formula	space group	theory	result
Zr4SbC2As	No. 187	r²SCAN+SOC	formation energy -1.06 eV per atom
MgZnSe2	No. 156	PET-OMAD-S (machine-learned potential)	Hill-averaged shear modulus GH 18.03 GPa; Young's modulus E in the Hill approximation 48.59 GPa; relative energy vs. the P-4m2 polymorph 3.57 meV atom⁻¹; Voigt-Reuss-Hill Poisson ratio ν_VRH 0.348; longitudinal acoustic velocity (polycrystalline average) 4.266 km s⁻¹; transverse acoustic velocity vT in polycrystalline form 2.062 km s⁻¹